Simulation summary

Crystal & System & Functional & Remark & Result \\
\hline
aqueous cleavage of the Si-Si bond of SiH-Si across the dimer of a nine-atom cage cut from Si(100) and capped with H (a cluster model of silicon) by F⁻ & with 3 extra explicit water molecules and 1 M etchant, via an associative route & B3LYP-D4/C-PCM & this method missed its lab check & ΔG(lower → upper point) at T = 25 °C using the barrier-determining pair from ωB97M-V 100.9 kJ mol⁻¹ \\
silicon (amorphous, hydrogenated, 10 at.% H, cell formula H12Si108) & one Ar atom, most stable site in a single supercell, center 2.19 Å from the nearest unperturbed host atom, shortest guest–host distance d(Ar–H) = 2.48 Å & PBE0-D3(BJ) on r2SCAN+rVV10 geometries & not checked against measurements; a learned potential made the glass & energy of solution from the gas phase (negative if energetically favourable) 0.13 eV \\
a-Al2O3 (7.2 OH/nm²) & C atom (bonded to 2 O and C) of intact adsorbed acetic acid, θ = 0.90 nm⁻² & r2SCAN on r2SCAN+rVV10 geometries & one small patch, and a learned potential made the glass; the surface is metastable, as it has a lower form & C Bader charge (ground state) 1.62 e \\
germanium (100)-(2×1) with a single chlorine on each dimer atom & etch step (*Ge)2GeCl2 + Cl2(g) → (*Ge)GeCl3 + *GeCl (Cl2 breaking the Ge-Ge back bond; once the site has reacted with 1 Cl2), 1.28 nm² surface cell & transition-state theory on rev-vdW-DF2//r2SCAN+rVV10 & r2SCAN+rVV10 missed its lab check on barriers; a lower path may exist; includes the strain of a crowded layer & log10(rate/s⁻¹) per free site, from the gas at 1 Torr and 25 °C -0.8; log10(rate/s⁻¹) per free site, from the gas at 1 Torr and 250 °C 0.5; log10(rate/s⁻¹) per free site, from the gas at 1 Torr and 600 °C 1.3; log10 of the first-order rate constant in s⁻¹ for reaction of the adsorbed reactant at 25 °C 6.1; log10 of the first-order rate constant in s⁻¹ for reaction of the adsorbed reactant at 250 °C 8.4 \\
hydroxylated m-HfO2(-111) slab with 2.3 singly coordinated and 2.3 bridge-bonded OH groups per nm² of surface & reacted XeF2 (split into Xe (on Hf) and 2 × F (on Hf)), θ = 0.76 nm⁻² & r2SCAN on r2SCAN+rVV10 geometries & other products may be lower & adsorption-induced vacuum level shift ΔE_vac (relative to the surface without adsorbate) 0.20 eV \\
thermal ALD of PtSi on Si-terminated PtSi(011) (axes b < a < c) from Pt(CH3)2(cod), then Si2Cl6, then H2 & doses: 10 Pa for 2 s then 100 Pa for 10 s then 100 Pa for 10 s, with 5 s purges, cod: 1,5-cyclooctadiene & a mean-field microkinetic model on r2SCAN+rVV10//rev-vdW-DF2 (worse than guessing on published processes) & this model missed its lab check; growth from the precursor alone may be false; the model has no sink for the precursor's carbon, so any that stays limits growth; some by-products' volatility is assumed; no growth of PtSi, with solid C favoured; that may be false, as this functional puts deposition too far uphill & net number of Pt atoms deposited per unit area per cycle at 300 °C 0.00 atoms/nm²; net number of Si atoms deposited per unit area per cycle at 300 °C 0.00 atoms/nm²; net number of Pt atoms deposited per unit area per cycle at 400 °C 0.00 atoms/nm²; net number of Si atoms deposited per unit area per cycle at 400 °C 0.00 atoms/nm² \\
the gas-phase dissociative ionization e⁻ + As(vinyl)2 → As(vinyl)⁺ + C2H3 + 2 e⁻ & - & PBE0-D3(BJ)//ωB97X-D3(BJ) & not checked against measurements & thermodynamic threshold (T = 0 K) 11.37 eV \\
gas-phase reaction GeMe3(O2CH) → GeHMe3 + CO2 & - & r2SCAN-D4//PBE0-D3(BJ) & not checked against measurements & reaction enthalpy change, ΔH_rxn (298 K) 38.0 kJ mol⁻¹ \\
clean Si(001)-(2×1) & reaction Si2H6(g) → Si2H5* + H* (dissociative adsorption; Si2H5 goes to the Sb atom and H to the Si atom) at the two atoms of one dimer (bare Si and bare Sb), 2.36 nm² surface cell & r2SCAN+rVV10 & the saddle covers only part of the step & ΔE_ZPE of the intrinsic activation barrier (adsorbed state → TS) -0.06 eV; ΔZPE of the transition state relative to the separated reactants -0.04 eV \\
gaseous YCl2(OMe) & name: dichloro(methoxo)yttrium & ωB97M-V without VV10//ωB97X-D3(BJ) & not checked against measurements & mean static electronic polarisability 12.3 Å^3 \\
gaseous MoO2(NEtMe) & name: (ethylmethylamido)dioxomolybdenum & ωB97M-V//ωB97X-D3(BJ) & not checked against measurements & first vertical ionization energy 8.35 eV; adiabatic ionization energy 8.03 eV; vertical electron affinity (VEA) 1.48 eV; AEA 1.64 eV; anion VDE 1.69 eV \\
conversion of adsorbed Co(CH2CHCH2)(CO)3 and adsorbed hydrogen into adsorbed Co(CO)3 and adsorbed CH3CHCH2 on Co/Si-terminated CoSi(100) & - & rev-vdW-DF2 & this method puts whole depositions too far uphill & reaction energy E_rxn, non-interacting separate adsorbates -1.77 eV \\